Within MS0, the (100) surface of PtSnS (Pca21) (6.1 Å film) is found to have an ionization energy of 5.63 eV.
Within r2SCAN+D3(BJ), a nanosheet of GaIn5S3Se3 (Cm, #8) (1L) is found to have an ionization energy of 6.32 eV.